Crystal; Space group; System; Method; Remark; Result
MgZn3O4; Cm; (010) surface, 8.1 Å film; GGA-PBEsol; -; ionisation energy 5.9 eV
MgSb2; P21/m; (100) surface plane, 9.1 Å thick; GGA-PBE; doubtful: it includes the strain energy of another functional's geometry; surface energy 0.4 J/m^2
MoSSe3W; P3m1; neutral vacant molybdenum site (Va_Mo), supercell size: 24 atoms; PBE+D3(BJ); doubtful; "total spin moment per cell 0.374 μB; largest single-site spin moment (m_max) 0.078 μB"
AlN2Nb; R-3m; -; DFT-LDA; -; "unit cell dimension a 2.873 Å; c-axis length 15.50 Å"
Ge5Sn; P3m1; (11-20) surface plane, 8.4 Å thick hydrogen-passivated film; rev-vdW-DF2; -; ionisation energy 4.7 eV
silica (SiO2); -; (010) film, thickness of about 9 Å, with substitution of the outermost O by S; HSE; -; calculated minimum vertical band gap 2.222 eV
Pb6SSeTe4; Cmmm; -; GFN1-xTB (tight binding); -; B0 97 GPa
CuRh; P-6m2; (11-20) surface plane, 8.0 Å thick; DFT-LDA; doubtful; magnetic moment 0.0 Bohr magnetons per atom
ordered Ti0.5Zr0.5O2; P21; -; SevenNet-l3i5 (machine-learned potential); -; average volume per atom 11 Å3/atom
B2 RuAl; Pm-3m; (110) surface, 6.4 Å film; GGA-PBE; -; "mean nearest-neighbour distance 2.581 Å; slab thickness d between the centres of the outermost atoms 4.213 Å; shortest nearest-neighbor distance 2.575 Å"
S2Se2SnZr; Pm; -; PBE+D3(BJ); -; average volume per atom 24 Å3/atom
ordered Sn0.2Ge0.8; Cm; neutral vacant germanium site (Va_Ge) (site 5 of 5), 30-atom cell, Ge-rich growth conditions; PET-MAD-S 1.6 (machine-learned potential); -; energy of formation 2.4 eV